[r2SCAN+U] Rb2Nb6VCl18 (space group R-3): energy above the hull (EAH) = 0.0 meV/atom, D_calc = 3.75 g/cm3
[DFT-r2SCAN] tetragonal GaCu3Se4 (space group I-42m, no. 121): ratio of absorption cross-section to particle volume for a small sphere suspended in water at wavelengths of 400 to 700 nm = 8.4 μm²/μm³, ratio of absorption cross-section to particle volume for a small sphere suspended in water at wavelengths of 700 to 1350 nm = 34 μm²/μm³